According to LAK on r²SCAN geometries, an O atom (bonded to 3 Ga; 3.17 Å from the defect) at an O vacancy holding two H (charge +2; as one H on metal and a hydroxyl; the missing O was bonded to 3 Ga; nearest metals Ga at 1.8 Å, Ga at 1.9 Å, Ga at 2.2 Å, Ga at 2.8 Å and Ga at 2.9 Å) in amorphous Ga2O3 (remark: such values missed their lab check; a learned potential made the glass; the sign means little, as η is near 1) has a ¹⁷O NMR quadrupolar coupling parameter C_Q of 5.16 MHz.